{"compound": "ZrHfCo4Si4", "space_group": "Cmmm", "system": "-3% uniaxial strain along [010]", "method": "DFT (PBE)", "volume per atom [Å³ per atom]": 13}